optB88-vdW//rev-vdW-DF2 run on the reaction CH3OH* → CH3* + OH* on Ru(0001) precovered with 1.9 (EtCp) per nm², 1.59 nm² cell (remark: the same calculation in rev-vdW-DF2 missed its lab check on clean surfaces' barriers; a structure isn't fully relaxed) finished: activation energy (E_a) relative to the adsorbed reactant state = 1.43 eV, reverse E_a relative to isolated adsorbed products = 2.14 eV, apparent activation barrier, referenced to the gas-phase reactant = 0.79 eV
CCSD(T)//ωB97X-D3(BJ) run on the gas-phase dissociative ionization e⁻ + GeCl3(NH2) → GeCl3⁺ + NH2 + 2 e⁻ (remark: not checked against measurements) finished: thermochemical threshold E_th(0 K) = 12.09 eV
DLPNO-CCSD(T)/CBS//B3LYP-D4 plus ωB97M-V/SMD solvation with no outer waters run on reaction [Pd(H2O)4]²⁺ + C3H3N2⁻ ⇌ [Pd(C3H4N2)(OH)(H2O)2]⁺ + H2O in aqueous solution, ligand, in any protonation state: pyrazole (remark: the same calculation in ωB97M-V/SMD missed its lab check; the method's mean absolute error on like measurements is 9.5 log units) finished: log K for binding at 25 °C = 32.3
r2SCAN+rVV10//rev-vdW-DF2 run on reaction Al(N(CH3)2)3F* → Al(N(CH3)2)2F* + N(CH3)2* on Al-terminated γ-TiAl(110) (remark: this method puts whole depositions too far uphill; the slab's lower magnetic state isn't used) finished: reaction energy with each species adsorbed separately = -0.65 eV
HSE06 on r2SCAN geometries run on amorphous In-Ga-Zn oxide (In:Ga:Zn = 1:2:1), O atom (bonded to 1 In and 2 Zn; 2.71 Å from the defect) at an O vacancy holding two H (charge +2; as one H on metal and a hydroxyl; the missing O was bonded to 1 Ga and 3 Zn; nearest metals Zn at 1.8 Å, Zn at 1.9 Å, Zn at 2.1 Å, Ga at 2.4 Å and In at 3.4 Å) (remark: such values missed their lab check; a learned potential made the glass) finished: ¹⁷O quadrupolar coupling constant C_Q = 4.31 MHz
rev-vdW-DF2 run on gaseous Hf2(hmds)2(NMe2)4Cl2, from the crystal with space group C2/c, 2 formula units per primitive cell finished: total dipole moment = 0.00 D, mean Hf-Cl bond length = 2.642 Å, mean Hf-N bond length = 2.040 Å
ωB97M-V/SMD//B3LYP-D4 with no outer waters run on [CuF4]²⁻ dissolved in water, square planar, doublet finished: HOMO energy = -9.778 eV, ε_LUMO (orbital may be diffuse) = 0.827 eV, solvation energy ΔE_solv in implicit solvent = -915.5 kJ mol⁻¹, dipole moment about the center of mass = 0.02 D
r2SCAN meta-GGA run on hexagonal TaN (P-6m2, No. 187), C interstitial, another low site, C takes a site of N and pushes that atom out, C next to 1 N, host N displaced off the lattice sites, 0.61 Å from the nearest ideal N site finished: Bader charge on C = -0.36 e, volume of the C atom's Bader basin = 7.3 Å³